Computed values

Q: What does PET-OMat-S (machine-learned potential) give for Mg2InAl3O8 (R-3m)?
A: The elastic stiffness coefficient c$_{44}$ is 47.94 GPa, the Poisson's ratio (Hill) is 0.319, the isotropic aggregate V$_{P}$ is 7.763 km s⁻¹, the transverse acoustic velocity v$_{T}$ in polycrystalline form is 4.006 km s⁻¹ and the Debye temperature from elastic constants is 607.5 K.

Q: What does DFT-r2SCAN give for V$_{2}$Ru$_{3}$ (I4/mmm)?
A: The average volume per atom is 13.6 Å^3/atom.

Task: estimate the PET-OMat-S (machine-learned potential) result for Sc$_{2}$NbGaC (P4/mmm).
Answer: heat of formation -0.53 eV per atom

Task: estimate the DD-RSH-CAM result for Li6NBr3 (P-3m1) (on the lattice of Li6NCl3).
Answer: theoretical energy gap 4.05 eV

Task: estimate the DFT-PBEsol result for ZrPtGe (P63mc).
Answer: heat of formation -1.01 eV per atom

Q: What does SevenNet-l3i5 (machine-learned potential) give for half-Heusler LiZnAs (F-43m) (+1% uniaxial strain along [110])?
A: The energy difference ΔE with respect to the unstrained lattice is 0.442 meV atom⁻¹ and the applied uniaxial stress (σ > 0 for tension) is 0.798 GPa.

Q: What does HISS+SOC give for AlLaZnIn$_{2}$ (I$\bar{4}$m2) (at the lattice parameters of MgLaZnIn$_{2}$)?
A: The density of states within about 0.2 eV of the Fermi energy is 0.338 states/eV per atom.

Task: estimate the DFT-HSE06 result for Ca$_{2}$MgCrO$_{6}$ (I4/m).
Answer: average volume per atom 10.7 Å^3/atom